DFT results

formula	space group	method	average DOS within approximately ±0.4 eV of the Fermi level [states/eV per atom]
Mg₄AuCu₂Ga	C2/m	r2SCAN meta-GGA	0.275